[PBE0-D3(BJ)] gas-phase reaction Ca(nacnac)2 → Ca(nacnac) + nacnac, nacnac: N,N'-dimethyl-2,4-pentanediiminato: d(Ca-N) to the leaving ligand in the reactant = 2.319 angstrom, Wiberg-Mayer bond order to the leaving group (total) = 0.36, q_Bader(LG), reactant (LG = leaving group) = -0.79 e, electronic dissociation energy to unrelaxed fragments = 461 kJ/mol